When Cs2K2ZnP2 (R-3m) is calculated with DFT (r2SCAN), the conduction-band effective mass is 0.31 m0.
When SrAu2SiSSe3 (#1) is calculated with DFT (r2SCAN), the conduction-band effective mass is 0.29 m0.
When In2Ga3AlP6 (Pmm2) is calculated with DFT (r2SCAN) (remark: doubtful), the conduction-band effective mass is 0.20 m0.
We ran DFT (LDA) on Sn2Pt2S7Te (Cm) and found that its conduction-band effective mass is 0.38 m0.
We ran r²SCAN+D3(BJ) on MgCd4S5 (Imm2) and found that its conduction-band effective mass is 0.19 m0.
We ran DFT-PBEsol on KMg4Sb3 (#123) and found that its conduction-band effective mass is 0.38 m0.
We ran rVV10 on Cd6TeS5 (#8) and found that its conduction-band effective mass is 0.08 m0.
We ran DFT-PBEsol on Cs2GeCl2I2 (#139) and found that its conduction-band effective mass is 0.26 m0.
We ran N12 on CaAc2O4 (#139) and found that its conduction-band effective mass is 0.54 m0.
We ran WC on Pb2LaNbO6 (#87) and found that its conduction-band effective mass is 0.33 m0.
When CaCu2SiS2Se2 (#42) is calculated with DFT-PBEsol (remark: doubtful: it relaxed to a cell whose proportions differ from the given one's by over 8%), the conduction-band effective mass is 0.29 m0.
We ran DFT-PBEsol on KBiF4 (#141) and found that its conduction-band effective mass is 1.14 m0.
When Ba3Sc2O6 (#139) is calculated with SCAN+rVV10, the conduction-band effective mass is 1.08 m0.
We ran TASK on SrSnS2 (#166) and found that its conduction-band effective mass is 0.35 m0.
When RbSnSb (#160) is calculated with hybrid DFT (HSE06), the conduction-band effective mass is 0.08 m0.
We ran AM05 on CaAgSbO4 (#82) and found that its conduction-band effective mass is 0.50 m0.
We ran DFT (r2SCAN) on Ba4SrAu2S2O6 (#12) and found that its conduction-band effective mass is 0.57 m0.
When MgAg2TiS4 (I-42m) is calculated with vdW-DF3-opt1, the conduction-band effective mass is 1.19 m0.
We ran mTASK on CsKTlTaSe4 (#23) and found that its conduction-band effective mass is 1.71 m0.
We ran mBEEF on BeZnTe2 (#8) and found that its conduction-band effective mass is 0.43 m0.
We ran DFT (r2SCAN) on CsHF2 (#166) and found that its conduction-band effective mass is 0.58 m0.
We ran r²SCAN+rVV10 on AlInSe4 (#12) and found that its conduction-band effective mass is 0.72 m0.
We ran vdW-DF-cx on B7N5P2 (I-4m2) and found that its conduction-band effective mass is 0.84 m0.
When Sc5AuS8 (#216) is calculated with DFT (r2SCAN), the conduction-band effective mass is 0.39 m0.